Calculated properties

r2SCAN gives double perovskite HfLa2MgO6 (remark: without LO-TO splitting) a top optical phonon of 693 cm⁻¹. r2SCAN gives triclinic BO3Y (P-1) (remark: without LO-TO splitting) a top optical phonon of 1366 cm⁻¹. r2SCAN gives orthorhombic TiNiSi (Pnma) (remark: without LO-TO splitting) a top optical phonon of 434 cm⁻¹. r2SCAN gives triclinic Bi3O12SbW2 (P1) (remark: without LO-TO splitting) a top optical phonon of 991 cm⁻¹. r²SCAN+U predicts that CrSnAsO6 (P42nm) (remark: without LO-TO splitting) has a top optical phonon of 815 cm⁻¹. r2SCAN predicts that trigonal CaO6TeTi (P312) (remark: without LO-TO splitting) has a top optical phonon of 695 cm⁻¹. r2SCAN predicts that hexagonal RbLiCrO4 (rubidium lithium chromium oxide) (P63) (remark: without LO-TO splitting) has a top optical phonon of 991 cm⁻¹. r2SCAN gives Al2BaGe2O8 feldspar (remark: without LO-TO splitting) a top optical phonon of 980 cm⁻¹.